r2SCAN gives a Ga atom (bonded to 4 O; 3.50 Å from the defect) at interstitial H (charge -1; as a hydroxyl; nearest metals In at 2.5 Å, In at 2.5 Å, In at 2.8 Å, Zn at 2.8 Å and In at 3.0 Å) in melt-quenched amorphous InGaZnO$_4$ (quench rate 270 K/ps) (remark: such values missed their lab check; a learned potential made the glass; metals trap two of the electrons, and in HSE06 such forms are almost never as stable as charge +1) a ⁷¹Ga quadrupole coupling constant (C_Q) of 27.6 MHz and an asymmetry parameter η of the electric field gradient tensor of 0.43.